| crystal | case | functional | remark | transition level above valence band of amorphous In2O3 (+4/+2) [eV] | transition level above valence band of amorphous In2O3 (+2/0) [eV] |
|---|---|---|---|---|---|
| an O vacancy with added NH near the interface of amorphous HfO2 on amorphous In2O3 | 5.4 Å into the amorphous HfO2 from interface 1 | TASK | one site in one model; the passivant doesn't stay bonded at the defect; a nearby site is lower; a lower state of another sort isn't counted; includes a wider rearrangement of the stack; the same calculation in HSE06 missed its lab check | 0.98 | 0.54 |